* TiNbMoCo in Imm2, (010) surface, 4.3 Å film: HSE06 (remark: doubtful: it includes the strain energy of another functional's geometry) surface energy 2.17 J/m2
* HfNbSn in I4/mmm, (100) surface, 4.0 Å film: HSE06 (remark: doubtful: it includes the strain energy of another functional's geometry) surface energy 2.05 J/m2
* GaPtZr$_4$ in I422, (100) facet, d$_{slab}$ = 10.0 Å: PBEsol surface energy 2.06 J/m2
* PdPtTe$_4$ in C2/m, (110) facet, d$_{slab}$ = 4.0 Å: PBEsol surface energy 0.64 J/m2
* ClK$_2$N$_2$ in C2/m, (010) facet, d$_{slab}$ = 12.6 Å: PBEsol surface energy 0.23 J/m2
* Nb$_8$Rh in I4/mmm, (110) facet, d$_{slab}$ = 13.7 Å: r2SCAN surface energy 2.52 J/m2
* H$_6$HfK$_2$ in P-62m, (10-10) facet, d$_{slab}$ = 21.7 Å: HSE06 surface energy 0.40 J/m2
* Ag$_2$InMg$_2$ in P4/mbm, (100) facet, d$_{slab}$ = 11.3 Å: r2SCAN+SOC surface energy 0.88 J/m2
* Ta5Mo in Cmmm, (010) surface, 6.9 Å film: SevenNet-0 (machine-learned potential) surface energy 2.76 J/m2
* SrMgZn in P4/nmm, (100) surface, 9.0 Å film: r2SCAN+rVV10+SOC surface energy 0.77 J/m2
* Na3Sr2CaSb2Bi in Amm2, (010) surface, 20.9 Å film: r2SCAN (remark: doubtful: it includes the strain energy of another functional's geometry) surface energy 0.68 J/m2
* Mo$_7$W$_5$ in C2/m, (100) facet, d$_{slab}$ = 13.3 Å: r2SCAN+SOC (remark: doubtful: it includes the strain energy of another functional's geometry) surface energy 3.26 J/m2
* Cd$_3$S$_3$TeZn in Cm, (010) facet, d$_{slab}$ = 8.3 Å: HSE06 surface energy 0.21 J/m2
* Fe$_2$MnNi$_3$ in Amm2, (110) facet, d$_{slab}$ = 4.9 Å: PBEsol surface energy 2.70 J/m2
* BaCa$_2$Mg$_2$Sn$_2$ in R-3m, (10-11) facet, d$_{slab}$ = 13.0 Å: HISS (remark: doubtful: it includes the strain energy of another functional's geometry) surface energy 0.77 J/m2
* Y2BiTe in R-3m, (11-20) surface, 6.6 Å film: MACE-MPA-0 (machine-learned potential) surface energy 0.72 J/m2